DFT results

Al2SeS in P-3m1, 2D form, 2-layer slab | PBE+D3(BJ) | electron affinity 4.2 eV
beta-GaSe in P63/mmc, sheet, 3 layers | PBE+D3(BJ) | electron affinity 4.0 eV; vs observed: GaSe (phase not stated): electron affinity 3.35 eV
SnGeSeTe in Pmc21, 2D form, 3-layer slab | PBE0@PBE (remark: doubtful) | electron affinity 3.2 eV
SnBi in I-4m2, (100) surface, 12.4 Å film | PBE | surface energy 0.2 J/m2
In2SbAs in P-4m2, Zn substituting for In, 12.5% Zn | r2SCAN | theoretical gap between filled and empty levels 0.000 eV
magnesium zinc telluride (MgZnTe2) in P3m1, (11-20) facet, 6.6 Å thick film | PBEsol | theoretical band gap 2.2 eV
titanium niobium germanide (TiNbGe4) in C2, hafnium incorporated on the titanium sublattice, site fraction 1/5 | r2SCAN | density of states within about 0.4 eV of the Fermi level 0.466 states/eV per atom
Zr3Zn in P63/mmc | MACE-MPA-0 (machine-learned potential) | energy of formation -0.1 eV/atom
Li3AlGa2O6 in C2/m | PBEsol | longitudinal speed of sound in a polycrystal 7.494 km/s | transverse speed of sound in a polycrystal 4.401 km/s | elastic Debye temperature 709.1 K
hafnium cobalt nickel silicide (HfCoNiSi2) in I-4m2, (100) facet, 5.6 Å thick film | PET-OMat-S (machine-learned potential) | surface energy 2.2 J/m2
Pb3Se2Te in Immm | PBE | lattice constant a 4.473 Å | lattice constant b 6.358 Å | lattice constant c 13.44 Å | density 7.883 g/cm³ | mean distance to the nearest neighbour 3.118 Å | shortest distance between two atoms 3.098 Å
A-type scandium oxide(0001), 22.2 Å thick film | PBEsol | electron affinity 3.3 eV
Bi4Se3Te3 in P2/m, sheet, 1 layer | PBE+D3(BJ) | theoretical band gap 0.9 eV
GaIn5Te3Se3 in Cm, 2D form, 2-layer slab | vdW-DF-C09 (remark: doubtful) | ionization energy 5.2 eV
CrB-type zirconium monosilicide(010), 14.8 Å thick film | PBE | work function 3.2 eV
tetragonal lead titanate | PBE | static permittivity 33; vs observed: static permittivity 190 (perovskite, practical ceramic, possibly modified)
Zn4Cd6S6TeSe3 in P1 | PBEsol | mean distance from Te to its 4 nearest neighbours 2.683 Å
Sc3In2N5 in C2/m, (100) surface, 18.4 Å film | LDA | work function 5.4 eV
Zr2Ti2NbN5 in C2/m, (100) surface, 8.9 Å film | MACE-MPA-0 (machine-learned potential) | surface energy 2.4 J/m2
TiBrCl(100) in P4/nmm, 11.5 Å thick film | HSEsol | ionization energy 5.9 eV
NbWS4 in Pmma, sheet, 1 layer | PBE | density of states within about 0.2 eV of the Fermi level 0.455 states/eV per atom
Ta-Mo compound TaMo, (100)-oriented film, thickness ~10 Å, W replacing the outermost Ta atoms | vdW-DF-cx (remark: doubtful) | work function 4.2 eV
gallium aluminum arsenide (Ga3AlAs4) in Pmm2, zinc incorporated on the aluminum sublattice, site fraction 1/4 | LDA | theoretical widest gap near the Fermi level 0.471 eV | theoretical gap between filled and empty levels 0.000 eV; vs observed: Ga0.75Al0.25As (alloy, F-43m): band gap 1.81 eV (film, 300 K, direct, reflectivity)
HfZrSi2 in P21/m | MACE-MPA-0 (machine-learned potential) | lowest optical phonon at the zone centre (negative if imaginary) 91.91 cm⁻¹
hafnium palladium silicide (HfPdSi) in Pnma | PBEsol | energy of formation -1.0 eV/atom
Co-Ni-Cu compound CoNiCu in I4mm, (110) facet, 3.5 Å thick film | PBEsol | work function 4.9 eV
titanium tin selenide (TiSnSe4) in P-3m1 | LDA | density of states within about 0.4 eV of the Fermi level 0.307 states/eV per atom | shear modulus (Hill average) 22.36 GPa | Young's modulus (Hill average) 56.75 GPa | elastic constant C11 123.8 GPa | elastic constant C12 32.21 GPa | elastic constant C13 18.71 GPa
gallium aluminum phosphide (GaAl4P5) in Imm2, (100) facet, 3.9 Å thick film | PBEsol | surface energy 0.8 J/m2
Au3In2Bi in C2/m, (010) surface, 8.1 Å film | PBE | surface energy 0.3 J/m2
manganese sulfide in R-3m, neutral carbon in an interstitial position, 28 atoms/cell | PBE (remark: doubtful) | largest spin moment on one atom 4.126 μB
BiSbSe3, sheet | r2SCAN (remark: doubtful) | electron affinity 4.9 eV
Ga2TeSe in R3m | LDA | volume 26 Å³/atom